Q: What does r2SCAN give for MgAgIn2 (I4/mmm)?
A: The net magnetic moment is 0.0 μB/atom.

Q: What does r2SCAN+rVV10 give for Sr2NbO4 (I4/mmm)?
A: The volume is 14 Å³/atom.

Q: What does r2SCAN give for Zr2CoCuSn2 (I-42d)?
A: The shear modulus is 75 GPa and the Young's modulus is 189 GPa.

Task: estimate the r2SCANh result for Rb₆Si₁₀O₂₃ (Amm2, orthorhombic).
Answer: computed least direct gap 6.10 eV, computed band gap with spin-orbit coupling 6.00 eV, density 3.15 g/cm³ and energy above competing phases 1 meV/atom

Q: What does HSE06 give for InAsSe (P-1)?
A: The computed least direct gap is 0.67 eV.

Task: estimate the r2SCAN+rVV10 result for Fe₂Zn (01-11) (P-3m1, trigonal).
Answer: work function 4.7 eV

Task: estimate the r2SCAN result for CuAsTe (Pnma, orthorhombic).
Answer: density 5.96 g/cm³, energy above competing phases -5 meV/atom, cohesive energy 3.08 eV/atom and states at Fermi level 0.18 per eV per atom

Task: estimate the r2SCAN+U result for Fe3O2(O2)3 (R-3).
Answer: net magnetic moment 0.0 μB/atom

Task: estimate the r2SCAN+DMFT at 600 K with a fixed double counting, paramagnetic, with an assumed rate for phonons result for V3Mn3Si2 (R32) (remark: with mostly assumed scattering).
Answer: resistivity at 600 K by DMFT 47 μΩ cm and Seebeck coefficient at 600 K by DMFT -3.3 μV/K

Q: What does r2SCAN+rVV10 give for the (112) surface of In4As3S (I-42m)?
A: The surface energy is 0.6 J/m2.

Q: What does r2SCAN give for Ba₆ThO₈ (100) (Fm-3m, cubic)?
A: The surface energy is 0.5 J/m2.

Task: estimate the HSE06 with independent particles result for Sr8Sb4OF2 (I4/mmm) (wavelength: 193).
Answer: absorption coefficient at 193 nm on HSE06's bands 97.06 per μm and electronic permittivity by independent particles on HSE06's bands 7.24